| crystal | symmetry | method | result | experiment |
|---|---|---|---|---|
| TiW₂O₈ | No. 15 | r2SCANh | electronic permittivity 4.88; lowest optical vibration at Γ 70 cm⁻¹; highest vibration at Γ, with the longitudinal shift 1015 cm⁻¹ | - |
| hafnium oxide | No. 12 | r2SCAN meta-GGA | electronic permittivity 4.18; lowest optical vibration at Γ 67 cm⁻¹; highest vibration at Γ, with the longitudinal shift 794 cm⁻¹ | HfO2 (phase not stated): electronic permittivity = 4 (refractive index squared) |
| Cr₄Ti₅GeO₁₈ | No. 2 | HSEsol | electronic permittivity 5.30; lowest optical vibration at Γ 126 cm⁻¹; highest vibration at Γ, with the longitudinal shift 895 cm⁻¹; static birefringence 2.02; lowest polar vibration 126 cm⁻¹ | - |
| YTiOsO₆ | No. 149 | HSE06 hybrid DFT | electronic permittivity 4.94; lowest optical vibration at Γ 102 cm⁻¹; highest vibration at Γ, with the longitudinal shift 747 cm⁻¹; static birefringence 1.56; lowest polar vibration 102 cm⁻¹ | - |
| LiCaCuSiS₄ | No. 144 | r2SCAN meta-GGA | electronic permittivity 5.14; lowest optical vibration at Γ 45 cm⁻¹; highest vibration at Γ, with the longitudinal shift 565 cm⁻¹ | - |
| Ba₂Zr₇O₁₆ | No. 148 | r2SCAN meta-GGA | electronic permittivity 4.60; lowest optical vibration at Γ 96 cm⁻¹; highest vibration at Γ, with the longitudinal shift 758 cm⁻¹; mean frequency of the polar vibrations 250 cm⁻¹ | - |
| pseudo-scheelite cesium perrhenate | - | PBE0 | electronic permittivity 2.33; lowest optical vibration at Γ -10 cm⁻¹; highest vibration at Γ, with the longitudinal shift 1032 cm⁻¹ | - |
| Sr₈Zr₃TiGe₄O₂₄ | No. 221 | PBE0 | electronic permittivity 4.00; lowest optical vibration at Γ -81 cm⁻¹; highest vibration at Γ, with the longitudinal shift 866 cm⁻¹ | - |